Computed values

Pb2ZrTiO6 (R3m), interstitial Ni, with the pure elements as reservoirs by hybrid DFT (HSE06) (remark: a lower state may be missing; a hybrid suits this metal reservoir poorly; not checked against measurements) => formation energy for E_F in the middle of the band gap 0.51 eV, equilibrium charge state for a mid-gap Fermi level 2 e, E_f(q = +4, E_F = E_VBM) -4.83 eV, E_f(q = +3, E_F = E_VBM) -4.42 eV, E_f(q = +2, E_F = E_VBM) -3.42 eV, E_f(q = +1, E_F = E_VBM) -1.33 eV
Si, Ti_i, with the pure elements as reservoirs by hybrid DFT (HSE06) (remark: a lower state may be missing; a hybrid suits this metal reservoir poorly; not checked against measurements) => formation energy for E_F in the middle of the band gap 1.02 eV, equilibrium charge state for a mid-gap Fermi level 1 e, E_f(q = +2, E_F = E_VBM) 0.32 eV, E_f(q = +1, E_F = E_VBM) 0.45 eV, E_f(q = 0, E_F = E_VBM) 1.41 eV